Computed values

## Al4Au3CuY2 [P-4m2]
r2SCAN results
nearest neighbours (Au–Al): 2.47 Å
nearest neighbours (Cu–Al): 2.50 Å
nearest neighbours (Y–Al): 3.24 Å

## RhLaSi [P4/nmm]
r2SCAN results
nearest neighbours (Rh–Si): 2.42 Å
nearest neighbours (La–Si): 3.11 Å

## Sr2InBiAs [P21/m]
r2SCAN+rVV10 results
nearest neighbours (In–As): 2.69 Å
nearest neighbours (Sr–As): 3.15 Å
nearest neighbours (In–Bi): 3.43 Å

## Zn2PdMg3 [Cmmm]
r2SCAN results
nearest neighbours (Mg–Pd): 2.73 Å
nearest neighbours (Mg–Zn): 2.79 Å